First-principles data

bare (0001) face of ruthenium, reaction Hf(OtBu)4 → C16H35HfO4* + H* (by C-H scission; Hf(OtBu)4 = tetrakis(tert-butoxo)hafnium) at a full inhibitor layer of acetylacetone (enol) (bound by Hacac → C5H7O2* + ½ H2; 2.5 per nm²), less one molecule per cell,, 1.57 nm² supercell, gas pressure 10 Pa by transition-state theory on rev-vdW-DF2//r2SCAN+rVV10 (remark: not checked against measurements; with estimated vibrations) => log10(k/s⁻¹) from the adsorbed state at 250 °C 3.2
rubidium-intercalated graphite (RbC8), r²SCAN geometry, a < b < c setting by HSE06 => ρλ along the a axis at constant λ 15.9 ×10⁻¹⁶ Ω m², (ρ₀λ)_b, constant mean free path 15.7 ×10⁻¹⁶ Ω m², ρλ along the c axis at constant λ 178 ×10⁻¹⁶ Ω m², resistivity scaling figure of merit ρλ (constant-λ approximation, from orientation-averaged σ) 22.7 ×10⁻¹⁶ Ω m²
amorphous InGaZnO4 (a-InGaZnO4), O atom (bonded to 1 In, 1 Ga and 2 Zn; 3.50 Å from the defect) at an O vacancy (charge 0; the missing O was bonded to 1 Ga and 3 Zn; nearest metals Ga at 1.5 Å, Zn at 1.5 Å, Zn at 2.6 Å, Zn at 2.7 Å and Ga at 3.6 Å) by r2SCAN (remark: not checked against measurements; a learned potential made the glass; with the core hole its sign may differ) => initial-state O 1s core-level shift (CLS) from the mean O binding energy in the defect-free film 0.76 eV, O 1s binding energy shift in the initial-state approximation, relative to the same atom without the defect 0.21 eV
pseudomorphic W film on Ir(100) by rev-vdW-DF2 (remark: the same calculation in r2SCAN+rVV10 missed its lab check on wetting) => energy cost per film atom of growing monolayer 1 from strain-free bulk metal (negative when wetting is favoured) 0.25 eV, energy per atom to add ML 2, referenced to strain-free bulk metal 0.05 eV, energy per atom to add ML 3, referenced to strain-free bulk metal 0.48 eV, Δγ for the first monolayer, bulk-metal reference 0.54 J m⁻², per-atom atomization energy of the first adsorbed monolayer, to free atoms and the bare substrate 8.48 eV, energy per atom to bury the first monolayer beneath the top substrate layer -1.09 eV
4H-SiC in P63mc, interstitial N, 4H polytype, charge 0, spin 1/2, about Cs symmetry, nucleus: Si with 4 C at 1.87 to 1.89 Å, 3.09 Å from the atom with the most spin by r2SCAN on HSE06 geometries => N↑ − N↓ in the atom's Voronoi cell 0.001 electrons
MnP-type NiSi(010)/3.5 C atoms per nm²/MnP-type NiSi(010) junction, written bottom/top, parallel close-packed rows by r2SCAN (remark: this method missed its lab check; an idealized interface; the parted faces rebuild) => W_sep (weakest cleavage plane) 3.44 J m⁻²
POCl3 adsorbed on α-cristobalite SiO2(101) with 4.9 single silanols per nm², coverage 0.61 per nm², intact by r2SCAN+rVV10 => surface deformation energy 0.22 eV, energy cost of distorting the adsorbate from its free geometry to its adsorbed geometry 0.03 eV, interaction energy (E_int) of the distorted fragments, adsorbate and surface -0.92 eV, ΔEc,nl on adsorption (nonlocal dispersion term) -0.26 eV, zero-point energy change upon adsorption (ΔZPE) 0.02 eV, ω_max of the adsorbate (harmonic) 1257 cm-1
F on O's site in amorphous In-Zn oxide (In:Zn = 5:1), at an O site originally bonded to Zn at 1.86 Å, Zn at 1.98 Å, In at 2.04 Å, Fermi level at the conduction band minimum, against ½F2 and ½O2 by HSE06 (relaxed in HSE06) (remark: a learned potential made the glass; not checked against measurements; one site in one model; the ion has left its site, so it's more like an interstitial near a neutral vacancy; includes a lasting rearrangement of the glass) => energy required to form the defect in charge state -1 -0.28 eV
MoOF(ads) on Mo(321) by detailed balance with unit sticking on optB88-vdW//rev-vdW-DF2 (remark: the same calculation in rev-vdW-DF2 missed its lab check on binding energies) => common logarithm of the desorption rate coefficient k_des in s⁻¹ at 200 °C -47.9, common logarithm of the desorption rate coefficient k_des in s⁻¹ at 300 °C -36.3, common logarithm of the desorption rate coefficient k_des in s⁻¹ at 400 °C -28.2
vapor-phase ligand metathesis of AlF3 with SiH2I2 giving AlF2I and SiH2FI by ωB97M-V//ωB97X-D3(BJ) => quantum tunnelling correction factor at 100 °C from the Eckart model for the highest transition state 1, quantum tunnelling correction factor at 200 °C from the Eckart model for the highest transition state 1, quantum tunnelling correction factor at 300 °C from the Eckart model for the highest transition state 1, quantum tunnelling correction factor at 400 °C from the Eckart model for the highest transition state 1
gas-phase dissociative electron attachment e⁻ + ZrCpH3 → ZrCpH2⁻ + H by B2GP-PLYP-D3(BJ)//ωB97X-D3(BJ) (remark: not checked against measurements) => thermochemical onset at 0 K 2.44 eV
bare (110) face of tungsten, reaction Ru(tmm)(CO)3 → Ru(tmm)(CO)2* + CO* (Ru(tmm)(CO)3 = tricarbonyl(trimethylenemethane)ruthenium), A = 1.13 nm² per cell by r2SCAN+rVV10 (remark: this method missed its lab check on barriers; the adsorbed molecule has a nearly broken bond) => activation energy from the adsorbed state 0.40 eV
corundum-type gallium oxide, indium incorporated on the gallium sublattice (In_{Ga}), defect charge q = 0, orientation-averaged by r2SCAN + T-matrix and Boltzmann transport (remark: this method missed its lab check) => lattice contribution to the thermal conductivity at 300 K with 1 × 10¹⁷ defects per cm³ 16.3 W/(m K), 300 K lattice thermal conductivity at a defect density of 1E18 cm-3 16.3 W/(m K), lattice thermal conductivity κl (300 K, 1e19 defects/cm³) 16.2 W/(m K), κ_latt(300 K) at a defect concentration of 1×10²⁰ cm⁻³ 15.5 W/(m K), lattice thermal conductivity (LTC) with 1 × 10^21 defects/cm^3 at T = 300 K 12.0 W/(m K)
molybdenite (molybdenum disulfide) in P63/mmc, carbon incorporated on the sulfur sublattice (C_{S}), 2H polytype, at the measured lattice, charge 0, atom: S with 3 Mo at 2.44 Å and 1 C at 2.54 Å, 2.5 Å from the defect by PBEsol ΔSCF on r2SCAN geometries (remark: such values missed their lab check, which had only other elements) => S 2p BE shift vs. pristine crystal -0.08 eV
amorphous oxide with a metal composition of In:Ga:Zn = 3:1:1, In atom (bonded to 6 O; to 5 O without the defect; 3.97 Å from the defect) at an O vacancy (charge +2; the missing O was bonded to 2 In and 2 Zn; nearest metals Zn at 2.2 Å, In at 2.4 Å, In at 2.5 Å, Zn at 2.7 Å and Ga at 3.4 Å) by r2SCAN (remark: not checked against measurements; a learned potential made the glass; without the cell's charged background, about 0.2 eV higher per unit of positive charge; with the core hole its sign may differ) => initial-state In 1s core-level shift (CLS) from the mean In binding energy in the defect-free film 0.47 eV, In 1s binding energy shift in the initial-state approximation, relative to the same atom without the defect 0.03 eV
AlMo3 in Pm-3n, randomly distributed Al vacancies, defect-to-lattice-site ratio 12.0:100, corresponding to 48% of the aluminum positions by r2SCAN on PBEsol geometries => estimated relative weight of Al states in the Fermi-level PDOS 0.0 %, estimated relative weight of Mo states in the Fermi-level PDOS 100 %